Calculated properties

Calculations on FeAl2F9 (P-3m1) with r2SCAN+U yield a me* of 39.00 m₀.
With r2SCAN+U, we obtain for EuNiF5 (C2/c) a shortest Ni–F distance of 1.96 Å and a shortest Eu–F distance of 2.17 Å.
With r2SCAN+rVV10, we obtain for C4H9NO2 (C2/c) a N 2p electron count per atom (filled states) of 3.9 and an occupied N 2p band centre relative to the VBM of -6.86 eV.
Calculations on K3ZnBr5 (I4/mcm) with r2SCAN+rVV10 yield a K 3p electron count per atom (filled states) of 6.0, an occupied K 3p band centre relative to the VBM of -12.36 eV, a Zn 3d electron count per atom (filled states) of 10, an occupied Zn 3d band centre relative to the VBM of -5.89 eV, a Br 4p electron count per atom (filled states) of 5.7 and an occupied Br 4p band centre relative to the VBM of -1.49 eV.
With r2SCAN meta-GGA, we obtain for Ti(SeO3)2 (P2_1/c) an avg. Bader vol. (Ti) of 6.9 Å3, an avg. Bader vol. (Se) of 15.4 Å3 and an avg. Bader vol. (O) of 14.9 Å3.
Calculations on Ca2Mo3O8 (P-1) with r2SCAN+U yield a net magnetic moment μ of 0.15 μ_B/atom.
Calculations on potassium metaarsenate (Pbcn) with r2SCAN with spin–orbit coupling yield a r2SCAN+SOC band gap of 4.12 eV.
Calculations on åkermanite (dicalcium magnesium disilicate) with r2SCAN with spin–orbit coupling yield a SOC-induced valence-band spin splitting of 0.00 meV and a conduction-band spin splitting of 0.00 meV.
With r2SCAN meta-GGA, we obtain for Sr2ZrIr4Ge3 (P-4m2) a ρλ figure of merit along the worst transport axis of 45.1 ×10⁻¹⁶ Ω m².
Calculations on TaGa2 (Cmcm) with r2SCAN meta-GGA yield a real part of the relative permittivity at 633 nm of 9.0 and an ε″(633 nm) of 20.
With r2SCAN meta-GGA, we obtain for SrRu2P2 (I4/mmm) a real part of the relative permittivity at 633 nm of 2.7 and an ε″(633 nm) of 13.
Calculations on CuZnSe2 (Cm) with r2SCAN meta-GGA yield an unscreened intraband plasma energy of 3.22 eV, a minimum Drude plasma frequency over polarization directions of 2.61 eV, a lowest-energy plasmon of 2.03 eV, a photon-energy span of the clear window above the plasmon of 0.10 eV, a plasmonic quality factor −ε1/ε2 at 633 nm of 0.12 and a solar absorptance of an opaque sample of 56 %.
With r2SCAN+rVV10, we obtain for K3PbIn3Br8 (R-3m) a hole effective mass in the ab plane of 2.6 m₀ and a c-axis hole mass mh,c of 7.4 m₀.
Calculations on Gd3AlO (Pm-3m) with r2SCAN meta-GGA yield a net magnetic moment μ of 0.00 μ_B/atom.
Calculations on K2LaCeS4 (P2/m) with r2SCAN+rVV10 yield a calculated electronic band gap of 0.86 eV.
Calculations on SrMg2Hf2O7 (I4/mmm) with r2SCAN meta-GGA yield a calculated electronic band gap of 4.29 eV.